Simulation summary

Compound	Space group	System	Functional	Remark	Result
reaction HfCl4* + Si* → HfCl3* + SiCl* on Si-terminated HfSi(210) (axes b < c < a)	-	-	rev-vdW-DF2	the barrier may be too low, as DFT didn't follow the whole path	d(Hf–Cl) at the transition state for the bond being cleaved 3.77 Å; forming Cl-Si bond distance at the TS 2.15 Å; ν‡ (magnitude of the imaginary frequency, fixed slab) 46 cm⁻¹; net Bader charge of the adsorbate at the transition state -0.80 e; change in forward activation energy on including zero-point energy -0.01 eV
Sn solute at the Σ17 (530)[001] symmetrical tilt GB in bcc Mo	-	area per solute atom of 0.87 nm²	r2SCAN meta-GGA	only its sign was checked against measurements	Rice-Wang ΔW_sep per solute, most favorable free-surface site on either side of the fracture (< 0 embrittling) -2.12 eV; W_sep(segregated) − W_sep(clean), solute at the lowest-energy site on either fracture surface -0.39 J/m²
an In dangling bond (backed by two P and one O) near the interface of Al2O3 on In-terminated InP(001)	-	0.4 Å into the InP from interface 2, the lower cation-terminated (001) face of InP against Al2O3, total charge 0, reaction: In• + H2O → In-OH + H	r2SCAN+rVV10	one path at one site in one model; the released atom ends up bonded, not free; the products have a lower arrangement; not checked against measurements	energy of the reaction-path end point relative to the neutral dangling bond and H2O at infinite separation 0.16 eV
H-passivated Si(100)-2×1 surface (one H per dimer atom) relative to amorphous SiO2 with 4.1 OH groups per nm²	-	initial uptake of tetrakis(ethylmethylamido)hafnium with no inhibitor, partial pressure of the precursor: 10 Pa	transition-state theory on optB88-vdW//r2SCAN+rVV10 (no better than guessing on published processes)	r2SCAN+rVV10 missed its lab check on sticking probabilities; first steps on ideal surfaces, not a film's selectivity; one patch of a glass that a learned potential made; the slab has a lower form; this approach missed its lab check on selectivity; uptake on SiO2 may be too high	log10(uptake rate on H-terminated Si / uptake rate on SiO2) at 150 °C -4.4; log10(uptake rate on H-terminated Si / uptake rate on SiO2) at 250 °C -5.2; log10(uptake rate on H-terminated Si / uptake rate on SiO2) at 350 °C -5.7
cubic BAs	F-43m, #216	Ta(i) center, charge +1, defect conc. 1E20 cm-3, w/o free-carrier scattering	PBEsol (partly with r2SCAN force constants) + T-matrix and Boltzmann transport	the same calculation in r2SCAN missed its lab check on dopants that give free carriers; from a small supercell, whose images affect the defect strongly	lattice thermal conductivity at room temperature with a boundary scattering length of 20 nm 12.9 W m-1 K-1; lattice thermal conductivity at room temperature with a boundary scattering length of 100 nm 23.0 W m-1 K-1; lattice thermal conductivity at room temperature with a boundary scattering length of 1000 nm 32.8 W m-1 K-1
an isolated pair of neutral Co and Cu atoms	-	lowest electronic state found, spin-unrestricted	scalar-relativistic r2SCAN	-	⟨S²⟩(R = 2 Å) 2.04
V_O+2H complex in a-Ga2O3	-	-	r2SCAN meta-GGA	a learned potential made the glass; not checked against measurements; the RPA puts such levels lower in energy	standard deviation of the ε(+2/0) transition level across defect sites 0.09 eV; standard deviation of the (+2/0) charge transition level over sites, after any downhill hop in each charge state 0.11 eV
a-In–Ga–Zn–O with cation ratio In:Ga:Zn = 4:1:1	-	In atom (neighbours O at 2.05, 2.06, 2.13, 2.24 and 2.55 Å; nearest metal In at 3.40 Å; 2.56 Å from the defect) at interstitial H (charge 0; as H on metal; nearest metals In at 2.2 Å, In at 2.6 Å, Ga at 2.6 Å, In at 2.7 Å and In at 3.0 Å)	LAK on r2SCAN geometries	a learned potential made the glass; the structure isn't a minimum in HSE06; the isotropic part lacks core polarization; this form is never the stable one in HSE06	¹¹⁵In Fermi contact hyperfine coupling -87.7 MHz; principal ¹¹⁵In hyperfine coupling constant of least magnitude -84.7 MHz; middle eigenvalue of the In-115 hyperfine matrix (ordered by magnitude) -88.9 MHz; strongest principal hyperfine coupling to the indium-115 nucleus -89.7 MHz